With HSE06, we obtain for a neutral vacancy on the titanium sublattice (14-fold site) in orthorhombic Ti3Co in Cmcm (24-atom host supercell) a near-Fermi-level density of states (DOS, window half-width ≈ 0.4 eV) of 0.803 states/eV per atom.

With HSE06, we obtain for S substituting for O (next to 2 Ir) in Y2Ir2O7 in Fd-3m (1 in 28) a near-Fermi-level density of states (DOS, window half-width ≈ 0.4 eV) of 0.320 states/eV per atom.